Simulation summary

InGaZnO4 (amorphous, 6.9 surface OH per nm²), surface Zn atom (bonded to 3 O, and to I of the adsorbate; 0.8 Å below the adsorbate-free surface's top heavy atom) beside reacted SiH2I2 (split into SiH2 (on O), I (on Zn) and I (on In)), θ = 0.86 nm⁻² by r2SCAN ΔSCF on r2SCAN+rVV10 geometries (remark: its lab check passed, but had no case like this; one small patch, and a learned potential made the glass; the surface is metastable, as it has a lower form; its calibration, in a metal, may not carry over; other products may be lower) → core-level Zn 2p3/2 binding energy (from the vacuum level of the adsorbate-free surface, calibrated to one measured line) 1026.36 eV
hydroxylated wurtzite ZnO(0001), with 5.6 bridging OH per nm², surface Zn atom (bonded to 3 O, and to O of the adsorbate; 1.4 Å below the adsorbate-free surface's top heavy atom; one of 2 alike) beside reacted acetylacetone (enol) (split into C5H7O2 (on Zn) and H (on O)), coverage 0.92 per nm² by r2SCAN ΔSCF on r2SCAN+rVV10 geometries (remark: the slab has an unscreened polarization field; the slab's own field lowers the top's lines by roughly 0.2 eV against the substrate's; its calibration, in a metal, may not carry over; other products may be lower) → core-level Zn 2p3/2 binding energy (from the vacuum level of the adsorbate-free surface, calibrated to one measured line) 1024.23 eV